DFT (r2SCAN) gives trigonal Cl1 N1 Nd2 O1 (No. 156) an average electron effective mass of 0.50 m_e. DFT (r2SCAN) gives the 193Ir Mössbauer spectrum of Ba3MgIr2O9 (P-3m1) an isomer shift at Ir nuclei with respect to a metallic Ir absorber of -0.35 mm/s. DFT (r2SCAN) predicts that monoclinic As1 Au1 Sc4 Te2 (No. 10) has a formation enthalpy of -1.23 eV/atom. DFT (r2SCAN) predicts that orthorhombic IrPdZn6 intermetallic (No. 25) has a bulk modulus B0 of 141 GPa. DFT (r2SCAN) gives hexagonal YZnGe (yttrium zinc germanide) (No. 194) a DOS at the Fermi level of 0.18 per eV per atom. hybrid DFT (HSE06) gives monoclinic Li4 O6 Pt1 Si1 (No. 5) a calculated minimum direct band gap of 4.57 eV, a calculated Eg (with SOC) of 4.33 eV and a calculated minimum direct band gap with spin-orbit coupling of 4.44 eV. DFT (r2SCAN) predicts that HgRh2Se4 (Fd-3m) has a r²SCAN energy gap without spin-orbit interaction of 0.41 eV. DFT (r2SCAN) predicts that rhombohedral Y2ScFe9 intermetallic (No. 166) has a nearest-neighbour Fe–Fe distance of 2.43 Å, a nearest-neighbour Sc–Fe distance of 2.96 Å and a nearest-neighbour Y–Fe distance of 2.96 Å. r²SCAN with spin–orbit coupling gives triclinic C11H12N2O2 (No. 2) a spin-splitting energy ΔE (VB) of 0.00 meV, a valence-band spin-splitting coefficient α of 0.00 eV Å, a SOC-induced conduction-band spin splitting of 0.00 meV and a conduction band spin splitting parameter αc of 0.00 eV Å. DFT (r2SCAN) predicts that monoclinic Fe2Pd5Pt5 intermetallic (No. 12) has a Vzz(Fe) of 1.49 ×10²¹ V/m² and an iron electric field gradient (EFG) asymmetry parameter of 0.73. r²SCAN+U gives Ag2FeTeO6 (P21/c) a mean net atomic charge of Ag from Bader analysis of 0.88 e, a mean net atomic charge of Fe from Bader analysis of 2.00 e, a mean net atomic charge of Te from Bader analysis of 3.43 e and a mean net atomic charge of O from Bader analysis of -1.20 e. DFT (r2SCAN) predicts that monoclinic Tl2SrMgF6 (thallium strontium magnesium fluoride) (No. 12) has a m*h,b of 1.2 m_e, a valence-band hole effective mass at an angle of 15° to c of 2.0 m_e and a mh at 15° to the (100) plane normal of 3.4 m_e. r²SCAN+rVV10 predicts that tetragonal FrGdS4 (francium gadolinium sulfide) (No. 125) has an electron effective mass in the ab plane of 0.50 m_e and an effective mass of electrons along the crystallographic c axis of 3.5 m_e. DFT (r2SCAN) gives hexagonal Ca2Mg3Zn3Ge3 (calcium magnesium zinc germanide) (No. 189) a reflectance (λ = 450 nm) of 58 %, a reflectance (λ = 550 nm) of 47 %, a reflectance (λ = 633 nm) of 43 % and a reflectance (λ = 650 nm) of 42 %. DFT (r2SCAN) predicts that monoclinic ordered NiSb0.5As1.5 (No. 6) has a mean interband ε″ (800–2500 nm) of 25. r²SCAN+rVV10 predicts that orthorhombic Ba3Pd4Bi4 intermetallic (No. 47) has an absorptive part of the interband relative permittivity at 3 eV of 9.7 and an absorptive part of the interband relative permittivity at 5 eV of 6.4.